First-principles data

According to r2SCAN+rVV10, Vac_{N}× in orthorhombic magnesium germanium nitride (space group Pna21) has a formation energy of a vacancy of the most electronegative species of 3.62 eV and a vacancy-induced change in total magnetic moment of 1 μB. According to r²SCAN, Vac_{C}× in Ta4Nb2C5 (tantalum niobium carbide) (space group C2/m) has a formation energy of a vacancy of the most electronegative species of 1.02 eV and a vacancy-induced change in total magnetic moment of 0.00 μB.